First-principles data

Formula, System, Method, Remark, Result
gaseous SnMe3(NC4H8), NC4H8: pyrrolidino, PBE0-D3(BJ), -, "d_min(Sn-C), central atom to ligand 2.140 angstrom; max. Sn-C bond length (central atom to ligand) 2.152 angstrom; d(Sn-N), centre to ligand 2.043 angstrom; q(Sn) of the central atom, IAO 1.28 e; Q_Bader of the central Sn 1.74 e"
reaction NH₂* → NH* + H* on Ir(111) precovered with 5.8 NH per nm², cell cross-section 1.03 nm^2, r2SCAN+rVV10//rev-vdW-DF2, not checked against measurements, "reaction energy relative to isolated adsorbed species, without coadsorbate interactions -0.08 eV"